Computed values

PBEsol on HSE06 geometries run on monoclinic HfO2 (P21/c), Mg on Hf's site next to S on O's site, charge +1, spin 1/2, on the O site with 3 Hf at a mean 2.08 Å, about C1 symmetry, nucleus: O with 3 Hf at 2.07 to 2.13 Å and 1 S at 2.36 Å, 2.36 Å from the atom with the most spin (remark: this charge is never the stable one) finished: isotropic part of the ¹⁷O hyperfine tensor = -11.9 MHz, anisotropic ¹⁷O hyperfine coupling constant b (A∥ = a + 2b) = -9.56 MHz, ¹⁷O quadrupole coupling constant = -1.62 MHz, ∫(ρ↑ − ρ↓) dV over the atom's Voronoi cell = 0.062 electrons